First-principles data

1. Cu2CdSn in P-6m2, #187, (11-20) biaxial strain, ε = -1.2%: PBE unit-cell parameter a 4.184 Å, unit-cell edge length c 4.943 Å, mass density 7.822 g/cm³, mean distance to the closest neighbouring atom 2.596 Å, shortest Sn–neighbor distance in the first coordination shell 2.725 Å, largest Sn–ligand distance in the first coordination shell 2.731 Å
2. CsRbAu2 in Fm-3m: PBE computed electronic band gap 0.72 eV
3. ordered Mg0.5Zn0.5S in P-4m2, #115: LDA computed smallest valence-to-conduction band gap at the same k-point 2.579 eV
4. zirconium disulfide in Pca21, #29, at p = 7.5 GPa: LDA computed smallest valence-to-conduction band gap at the same k-point 1.058 eV
5. Sr2HfNbO6 in I4/m, #87, (100) biaxial strain, ε = -1.5%: PET-OMat-S (machine-learned potential) mean atomic volume 13.5 A^3/atom
6. ordered SnS1.5Se0.5 in Cm, #8, Cm configuration, 42% heteroatomic pairs: LDA relative energy vs. the Cm ordering with 38% heteroatomic pairs -0.757 meV per atom
7. MoTi7N8 in P2/m, #10: PET-OMAD-S (machine-learned potential) lowest zone-centre optic mode frequency (negative when imaginary) -174.0 cm-1
8. ordered Mg0.5Zn0.5Al2O4 in F-43m, #216: PBEsol Poisson's ratio (Voigt–Reuss–Hill average) 0.280, longitudinal sound speed in the polycrystalline material 9.043 km s⁻¹, aggregate shear-wave velocity VS 4.996 km s⁻¹, elastic Debye temperature θD 782.7 K